single hydrogen atom on the (0001) face of zirconium by DFT (PBEsol) -> shortest distance to an Zr atom at the most stable adsorption site 2.10 Å, vertical distance above the outermost atom of the clean surface, at the minimum-energy site 1.14 Å, adatom local spin magnetic moment, magnitude, by Hirshfeld analysis at the energetically most favorable site 0.00 μB, hcp-hollow energy minus fcc-hollow energy -0.063 eV